bare copper(111) versus amorphous SiO2, OH coverage 4.1 nm⁻², initial uptake of isopropoxodimethylaluminium after the inhibitor acetic acid (100 Pa; a full layer wherever it stays), 10 Pa precursor partial pressure
functional: transition-state theory on r2SCAN+rVV10 (no better than guessing on published processes)
remark: this method missed its lab check on sticking probabilities; first steps on ideal surfaces, not a film's selectivity; one patch of a glass that a learned potential made; the limits are for a further step that takes 1 s or no time; the reference surface relaxed to a lower form; the slab has a lower form; this approach missed its lab check on selectivity; uptake on Cu(111) is rough; uptake on SiO2 may be too low
lower limit of log10 of the uptake rate on Cu(111) over that on SiO2 (150 °C): -4.5
upper limit of log10 of the uptake rate on Cu(111) over that on SiO2 (150 °C): -2.4